Simulation summary

With DD-PBE0 on HSE06 geometries, we obtain for Al on Zr's site next to W on Hf's site in HfZrO4 (Pc) (polar orthorhombic phase, Hf and Zr in alternate (001) planes, charge -1, spin 1, about C1 symmetry, nucleus: Zr with 7 O at 2.04 to 2.28 Å, 3.46 Å from the atom with the most spin) (remark: not checked against measurements) a quadrupolar coupling constant of ⁹¹Zr of 21.8 MHz.
Calculations on strontium incorporated on the zirconium sublattice next to niobium incorporated on the zirconium sublattice (Sr_Zr–Nb_Zr) in m-zirconium(IV) oxide (charge 0, spin 1/2, about C1 symmetry, nucleus: Zr with 7 O at 2.03 to 2.25 Å, 3.12 Å from the atom with the most spin) with PBEsol on HSE06 geometries (remark: this charge is never the stable one) yield a quadrupolar coupling constant of ⁹¹Zr of -23.8 MHz and a ∫(ρ↑ − ρ↓) dV over the atom's Voronoi cell of -0.003 electrons.
Calculations on a missing zirconium atom next to fluorine incorporated on the oxygen sublattice (V_Zr–F_O) in zircon-type ZrSiO4 (charge 0, spin 1/2, about C1 symmetry, nucleus: Zr with 8 O at 1.98 to 2.41 Å, 2.41 Å from the atom with the most spin) with DD-PBE0 on HSE06 geometries (remark: this charge is never the stable one) yield a quadrupolar coupling constant of ⁹¹Zr of -48.0 MHz and a ∫(ρ↑ − ρ↓) dV over the atom's Voronoi cell of -0.008 electrons.